ferroelectric LiTaO3 (R3c), Pt on Li's site | r²SCAN | distance from the Pt atom to its nearest neighbour, O (charge +6): 1.93 Å | displacement of the Pt atom from the lattice site (charge +6): 0.30 Å | distance from the Pt atom to its nearest neighbour, O (charge +5): 1.92 Å | displacement of the Pt atom from the lattice site (charge +5): 0.28 Å | distance from the Pt atom to its nearest neighbour, O (charge +4): 1.95 Å | displacement of the Pt atom from the lattice site (charge +4): 0.26 Å
HfZrO4 (P21), Pt on Zr's site, an ordered alloy | DD-RSH-CAM | distance from the Pt atom to its nearest neighbour, O (charge -1): 2.02 Å | displacement of the Pt atom from the lattice site (charge -1): 0.30 Å | distance from the Pt atom to its nearest neighbour, O (charge -2): 1.97 Å | displacement of the Pt atom from the lattice site (charge -2): 0.90 Å | distance from the Pt atom to its nearest neighbour, O (charge -4): 2.01 Å | displacement of the Pt atom from the lattice site (charge -4): 1.26 Å
cubic La2O3, platinum replacing lanthanum, Wyckoff 24d, CN = 6 (O), d_avg = 2.45 Å | HSE | distance from the Pt atom to its nearest neighbour, O (charge +3): 1.87 Å | displacement of the Pt atom from the lattice site (charge +3): 0.01 Å | distance from the Pt atom to its nearest neighbour, O (charge +2): 1.98 Å | displacement of the Pt atom from the lattice site (charge +2): 0.05 Å | distance from the Pt atom to its nearest neighbour, O (charge +1): 2.10 Å | displacement of the Pt atom from the lattice site (charge +1): 0.12 Å